Task: estimate the DFT-HSE06 result for ordered Cd₀.₇₅Zn₀.₂₅S₀.₂₅Te₀.₇₅ (R3m) (+1.5% biaxial strain in the (11-20) plane).
Answer: strain normal to the (11-20) plane -1.200 %

Task: estimate the DFT-r2SCAN result for Ti2CuAg3 (P-6m2) (-0.75% biaxial strain in the (11-20) plane).
Answer: strain normal to the (11-20) plane 0.611 %

Q: What does DFT-HSE06 give for ordered Cd₀.₂₅Zn₀.₇₅Se (R3m) (+1.2% biaxial strain in the (11-20) plane)?
A: The strain normal to the (11-20) plane is -0.915 %.

Task: estimate the DFT-r2SCAN result for ordered Hg₀.₇₅Zn₀.₂₅Se (R3m) (+1% biaxial strain in the (11-20) plane).
Answer: strain normal to the (11-20) plane -1.018 %

Q: What does DFT-r2SCAN give for hexagonal InGaO₃ (P6₃/mmc) (+0.8% biaxial strain in the (11-20) plane)?
A: The strain normal to the (11-20) plane is -0.786 %.

Task: estimate the DFT-r2SCAN result for ordered Cd₀.₂Zn₀.₈Se₀.₈Te₀.₂ (R3m) (+0.8% biaxial strain in the (11-20) plane).
Answer: strain normal to the (11-20) plane -0.607 %

Q: What does DFT-PBEsol give for Ni₃In₂Ge (P6/mmm) (-0.8% biaxial strain in the (11-20) plane)?
A: The strain normal to the (11-20) plane is 0.759 %.

Task: estimate the DFT-r2SCAN result for CoCuIn₃ (P3m1) (+1% biaxial strain in the (11-20) plane).
Answer: strain normal to the (11-20) plane -0.843 %

Task: estimate the DFT-r2SCAN result for A7 Sb (-0.5% biaxial strain in the (11-20) plane).
Answer: strain normal to the (11-20) plane 0.230 %

Q: What does DFT-r2SCAN give for PtSi4C4Sn (P3m1) (+1.5% biaxial strain in the (11-20) plane)?
A: The strain normal to the (11-20) plane is -0.790 %.

Q: What does DFT-r2SCAN give for calcite-type ZnCO₃ (-2% biaxial strain in the (11-20) plane)?
A: The strain normal to the (11-20) plane is 1.602 %.

Task: estimate the DFT-r2SCAN result for MgTlBiCl₆ (P312) (+2.4% biaxial strain in the (11-20) plane).
Answer: strain normal to the (11-20) plane -2.420 %

Q: What does DFT-r2SCAN give for Pt₇Ni₂ (P3̄1m) (+0.8% biaxial strain in the (11-20) plane)?
A: The strain normal to the (11-20) plane is -0.760 %.

Q: What does DFT-r2SCAN give for Ni3Sn-type Ni₃In (+3% biaxial strain in the (11-20) plane)?
A: The strain normal to the (11-20) plane is -2.432 %.

Task: estimate the DFT-HSE06 result for 15R-SiC (-0.8% biaxial strain in the (11-20) plane).
Answer: strain normal to the (11-20) plane 0.278 %

Q: What does DFT-HSE06 give for ordered Cd₀.₂₅Zn₀.₇₅O (R3m) (-1.6% biaxial strain in the (11-20) plane)?
A: The strain normal to the (11-20) plane is 1.686 %.